Simulation summary

r2SCAN+D4 predicts that triclinic SbBr₄Cl (space group P-1) has a density of 4.17 g/cm³ and an energy above competing phases of 14 meV/atom.